Simulation summary

rhombohedral MoS₂, point defect Ga_Mo by HSE06 (remark: a charge may not be stable; not checked against measurements) → q_min (lowest stable charge state) -3 e
SiC (P6₃mc), interstitial H at the Si core of the Frank partial of vacancy type, 4H polytype, Burgers vector 1/4[0001], line along ⟨11-20⟩, fault plane (0001), lowest core structure found, one defect per 12.3 Å of line by r2SCAN (remark: this method missed its lab check in Si) → binding energy to the dislocation (positive = attractive) at a Fermi level 0.57 eV above the VBM 1.85 eV, binding energy to the dislocation (positive = attractive) at a Fermi level 1.74 eV above the VBM 1.86 eV
F on O's site in amorphous In-Ga-Zn oxide (In:Ga:Zn = 1:1:2), at an O site originally bonded to Ga at 1.92 Å, Zn at 1.94 Å, Zn at 2.03 Å, In at 2.20 Å by HISS (remark: a learned potential made the glass; not checked against measurements; one site in one model; the ion has left its site, so it's more like an interstitial near a neutral vacancy; includes a lasting rearrangement of the glass) → E_CBM - E(-/+) -0.53 eV
YCoGe₂ (Cmcm), r2SCAN structure, axes c < a < b by PBEsol → v_F (Fermi-surface average) 5.61 ×10⁵ m/s
w-Al₀.₇₅Sc₀.₂₅N:Ga with Ga at 8.33% of cation sites, (0001) film at -2% biaxial strain, one quasi-random Al32Sc12Ga4N48 cell by r2SCAN+rVV10 (remark: the same calculation in HSE06 missed its lab check) → computed E_g (counting any defect levels) 4.07 eV
aqueous cleavage of the Sn-O bond of Sn(OH)3-OSn(OH)2CH3 (a cluster model of a tin-oxo resist) by water, 3 further explicit waters, in pure water, hydrolysis by ωB97M-V/C-PCM//B3LYP-D4 (remark: this method missed its lab check; includes the metal's uptake of water; the metal may hold too few waters; forms with a further bridge, which can be much lower, were left out) → Gibbs energy change ΔG for forming the prereaction complex from the separated reactants at 25 °C -53.8 kJ mol⁻¹, ΔG‡ (Sn–O cleavage, 25 °C, vs. separated reactants) -13.8 kJ mol⁻¹, Gibbs free energy of the product complex relative to the separated reactants at 25 °C -14.8 kJ mol⁻¹
a-Si₃N₄ with an areal density of 4.3 per nm² for NH₂ and 4.3 per nm² for NH, reaction [C2H3O2]* + HfCp2Cl2 → Cl* + [C2H3O2]Hf(C5H5)2Cl (HfCp2Cl2 = dichlorobis(cyclopentadienyl)hafnium) at a full inhibitor layer of acetic acid (bound by AcOH + NH2* → C2H3O2* + NH3; 4.3 per nm²), less one molecule per cell,, 1.16 nm² cell by r2SCAN+rVV10 (remark: one patch of a glass that a learned potential made; the slab has a lower form) → Hf–O distance of the forming or breaking bond in the activated complex 2.80 Å, Cl–Si distance of the forming or breaking bond in the activated complex 2.32 Å, Hf–Cl distance of the forming or breaking bond in the activated complex 2.52 Å, O–Si distance of the forming or breaking bond in the activated complex 2.24 Å
a-InGaZnO₄ cooled at a rate of 270 × 10¹² K/s, H atom (neighbours Zn at 1.66 Å (which has 3 O), Ga at 1.72 Å (4 O); nearest O at 2.44 and 2.50 Å) at an O vacancy holding one H (charge -1; as H on metal; the missing O was bonded to 1 In, 1 Ga and 1 Zn; nearest metals Zn at 1.5 Å, Ga at 2.0 Å, In at 2.8 Å, In at 3.2 Å and Ga at 3.3 Å) by r2SCAN (remark: such values missed their lab check, which had only other elements; a learned potential made the glass; it may ionize in a larger cell; metals trap two of the electrons, and in HSE06 such forms are almost never as stable as charge +1) → nuclear quadrupole coupling constant C_Q of ²H 0.085 MHz, electric field gradient asymmetry parameter 0.12
the hcp Ru(0001) / 7 atomic planes of Ta-terminated rock-salt TaN(111) / 3 atomic planes of hcp Ru(0001) / fcc Cu(111) junction, listed from the bottom up, matched at 12:9:12:13 surface cells, strained by up to 1.4%, each crystal's close-packed rows turned from the last one's by 30° then 30° then 16° by r2SCAN (remark: an idealized interface; a lower structure may exist) → spacing between the last plane of the lower Ru and the terminal TaN plane 2.23 Å, shortest Ru-N distance across the bottom TaN/Ru interface 3.68 Å, shortest Ru-Ta distance across the bottom TaN/Ru interface 2.46 Å
gas-phase electron-impact dissociative ionization ZrF₄(PH₃) + e⁻ → PH₃⁺ + ZrF₄ + 2e⁻ by PBE0-D3(BJ)//ωB97X-D3(BJ) (remark: not checked against measurements) → thermochemical threshold E_th(0 K) 10.10 eV
C (Fd-3m), Au migration by the interstitial mechanism, path: the lowest for long-range travel, charge +1 by r2SCAN (remark: this method missed its lab check) → migration energy E_m at ΔV/V_0 = -1.5% (hydrostatic) 5.202 eV, migration energy E_m at ΔV/V_0 = +1.5% (hydrostatic) 5.144 eV, minimum hopping barrier among orientations at ε_biaxial = -2% in the (001) plane 5.077 eV, minimum hopping barrier among orientations at ε_biaxial = +2% in the (001) plane 5.328 eV, migration energy at -1% strain under uniaxial stress along [110], most favorable orientation 5.016 eV, migration energy at +1% strain under uniaxial stress along [110], most favorable orientation 5.321 eV
the (10-14)[1-210] symmetric tilt grain boundary in hcp Zr by r2SCAN (remark: not checked against measurements; r2SCAN puts another bulk phase lower; the work of separation may be too high; may not be converged; may depend on the cell's size; the boundary is a wide layer) → separation work 3.07 J/m2
third intermediate in the aqueous cleavage of the Si-O bond of Si(OSiH3)F2-OSiH3 (a cluster model of SiO2) by water (helped by HF), 3 further explicit waters, etchant at 1 mol/L, associative path; at this point: adduct by ωB97M-V/SMD//B3LYP-D4 → Wiberg bond index of the Si–O bond to the leaving group 0.69, IAO net charge q(Si) of the central atom 1.97 e, intrinsic atomic orbital (IAO) charge of the departing oxygen -1.01 e
SiO2 (P3121), α-quartz structure, in shear on (01-11) along [2-1-10], other stresses relaxed by r2SCAN (remark: the indices depend on the axes' setting, which may be turned 180° about c from the usual one) → τ_true at shear strain γ = 1.4% 0.40 GPa, τ_true at shear strain γ = 3.5% 1.03 GPa, τ_true at shear strain γ = 7% 2.17 GPa, τ_true at shear strain γ = 10.5% 3.58 GPa, τ_true at shear strain γ = 14% 5.37 GPa, τ_true at shear strain γ = 17.5% 7.48 GPa
EtCp(ads) + O(ads) → cyclo[C(CHCH₃)CHCHCHCH](ads) + OH(ads) on Rh(111) by RPBE//rev-vdW-DF2 (remark: the barrier may be too low, as DFT didn't follow the whole path) → barrier height from the separately adsorbed reactants 1.02 eV
breaking of the Si-Ge bond in a cluster model of SiGe, SiH₂(OH)-Ge(GeH₃)₃, on reaction with OH⁻ in the aqueous phase, 3 further explicit waters, etchant at 1 mol/L, associative path by ωB97M-V/SMD//B3LYP-D4 (remark: this method missed its lab check) → electronic energy of the post-reaction complex with respect to the separated reactants -151.9 kJ mol⁻¹